bare Cu(100), surface Cu atom (bonded to 8 Cu, and to Ge of the adsorbate; level with the adsorbate-free surface's top heavy atom) beside reacted GeH4 (split into GeH3 (on Cu) and H (on Cu)), coverage 0.99 per nm²
functional: RPBE ΔSCF on r2SCAN+rVV10 geometries
remark: its lab check passed, but had no case like this; other products may be lower
Cu 2p3/2 core-level binding energy (CLBE, Fermi-level reference, aligned to one measured peak): 932.73 eV
Cu 2p3/2 BE shift from the substrate signal: -0.08 eV